| crystal | system | method | remark | result |
|---|---|---|---|---|
| OH-terminated amorphous Al₂O₃ (7.2 OH nm⁻²) | reaction WF6 → WF5* + F* at a full inhibitor layer of bis(dimethylamino)dimethylsilane (bound by SiMe2(NMe2)2 + H* → SiC4H12N* + C2H7N; 1.8 per nm²), surface cell area 1.11 nm², p = 10 Pa | transition-state theory on optB88-vdW//r2SCAN+rVV10 | not checked against measurements; a product has no bond to the surface, and might desorb; a surface atom is drawn up, over an unknown barrier; from a constrained structure, not a true saddle; one patch of a glass that a learned potential made; other bonds change too; the slab has a lower form; the top may be a constrained point on the way into the layer; with estimated vibrations | log10(r_net / s⁻¹) per site at 250 °C, competing reactions neglected 0.9; log10(r_net / s⁻¹) per site at 400 °C, competing reactions neglected 0.7; log10(r_net / s⁻¹) per site at 550 °C, competing reactions neglected -0.1 |
| amorphous Si3N4 with 4.3 NH2 and 4.3 NH per nm² | reaction hexyne → C6H10* (in which the surface's Si-N bond parts; hexyne = 3-hexyne), 1.16 nm² cell, gas at 10 Pa | transition-state theory on r2SCAN+rVV10 | this method missed its lab check on sticking probabilities; its edge-sharing tetrahedra may be unusually reactive; one patch of a glass that a learned potential made; the adsorbed and transition states count from slightly different forms of the surface; the reference surface relaxed to a lower form; the slab has a lower form; the surface rearranged as it relaxed; with estimated vibrations | log10(r_net / s⁻¹) per site at 150 °C, competing reactions neglected -16.9; log10(r_net / s⁻¹) per site at 250 °C, competing reactions neglected -13.9; log10(r_net / s⁻¹) per site at 350 °C, competing reactions neglected -11.9; log10(r_net / s⁻¹) per site at 450 °C, competing reactions neglected -10.4 |
| amorphous MoO₃ with an OH density of 4.1 nm⁻², as a model of native Mo oxide | reaction OH* + Hacac → acac* + H2O (Hacac = acetylacetone (enol)), surface cell area 1.46 nm², p = 10 Pa | transition-state theory on rev-vdW-DF2//r2SCAN+rVV10 | this method missed its lab check on sticking probabilities; a structure isn't fully relaxed; an upper limit; one patch of a glass that a learned potential made | log10(r_net / s⁻¹) per site at 150 °C, competing reactions neglected 3.0; log10(r_net / s⁻¹) per site at 250 °C, competing reactions neglected 2.3; log10(r_net / s⁻¹) per site at 350 °C, competing reactions neglected 1.8; log10(r_net / s⁻¹) per site at 450 °C, competing reactions neglected 1.4 |
| OH-terminated amorphous HfO₂ (6.7 OH nm⁻²) | reaction O-H* + Hf(MeCp)2Me(OMe) → O-Hf(MeCp)2(OMe)* + CH4 (Hf(MeCp)2Me(OMe) = methoxo(methyl)bis(methylcyclopentadienyl)hafnium) at a full inhibitor layer of aniline (bound by aniline + OH* → C6H6N* + H2O; 4.2 per nm²), surface cell area 1.19 nm², p = 10 Pa | transition-state theory on rev-vdW-DF2//r2SCAN+rVV10 | not checked against measurements; a surface atom is drawn up, over an unknown barrier; from a constrained structure, not a true saddle; one patch of a glass that a learned potential made; the final products' energy is unknown; with estimated vibrations | log10(r_net / s⁻¹) per site at 150 °C, competing reactions neglected -38.9; log10(r_net / s⁻¹) per site at 250 °C, competing reactions neglected -32.4; log10(r_net / s⁻¹) per site at 350 °C, competing reactions neglected -27.9 |
| bare Cu(111) surface | reaction AcOH → OAc* + H* (by O-H scission; AcOH = acetic acid), surface cell area 0.88 nm², p = 10 Pa | transition-state theory on optB88-vdW//r2SCAN+rVV10 | r2SCAN+rVV10 missed its lab check on sticking probabilities; assumes that the H is carried off | log10(r_net / s⁻¹) per site at 150 °C, competing reactions neglected 0.3; log10(r_net / s⁻¹) per site at 250 °C, competing reactions neglected 0.4; log10(r_net / s⁻¹) per site at 350 °C, competing reactions neglected 0.6; log10(r_net / s⁻¹) per site at 450 °C, competing reactions neglected 0.7 |
| OH-terminated amorphous Ta₂O₅ (4.7 OH nm⁻²) | reaction C2H3O2* + H2O → AcOH + OH* at a full inhibitor layer of acetic acid (bound by AcOH + OH* → C2H3O2* + H2O; 3.9 per nm²), surface cell area 1.27 nm², p = 10 Pa | transition-state theory on rev-vdW-DF2//r2SCAN+rVV10 | r2SCAN+rVV10 missed its lab check on layers' densities and losses; includes a rearrangement of the surface; one patch of a glass that a learned potential made; the loss may only thin the layer; the reference surface relaxed to a lower form; the slab has a lower form | log10(r_net / s⁻¹) per site at 150 °C, competing reactions neglected -0.5; log10(r_net / s⁻¹) per site at 250 °C, competing reactions neglected 0.5; log10(r_net / s⁻¹) per site at 350 °C, competing reactions neglected 1.2; log10(r_net / s⁻¹) per site at 450 °C, competing reactions neglected 1.7 |
| amorphous SiO2 with 4.1 OH per nm² | reaction O-H* + Ru(dmbd)(CO)3 → O-Ru(CO)3(dmbd·H)* (Ru(dmbd)(CO)3 = tricarbonyl(2,3-dimethylbutadiene)ruthenium) at a full inhibitor layer of acetic acid (bound by AcOH + OH* → C2H3O2* + H2O; 3.4 per nm²), 1.45 nm² cell, gas at 10 Pa | transition-state theory on ωB97M-V//r2SCAN+rVV10 | not checked against measurements; one patch of a glass that a learned potential made; the slab has a lower form; with estimated vibrations | log10(r_net / s⁻¹) per site at 150 °C, competing reactions neglected -24.2; log10(r_net / s⁻¹) per site at 250 °C, competing reactions neglected -19.7; log10(r_net / s⁻¹) per site at 350 °C, competing reactions neglected -16.6 |
| clean (100) surface of TiN | reaction SiMe3(OMe) → C4H11OSi* + H* (by C-H scission, on the surface's metal atoms; SiMe3(OMe) = methoxytrimethylsilane), surface cell area 1.16 nm², p = 10 Pa | transition-state theory on optB88-vdW//r2SCAN+rVV10 | r2SCAN+rVV10 missed its lab check on sticking probabilities; assumes that the H is carried off; with estimated vibrations | log10(r_net / s⁻¹) per site at 150 °C, competing reactions neglected -7.8; log10(r_net / s⁻¹) per site at 250 °C, competing reactions neglected -6.7; log10(r_net / s⁻¹) per site at 350 °C, competing reactions neglected -5.9; log10(r_net / s⁻¹) per site at 450 °C, competing reactions neglected -5.3 |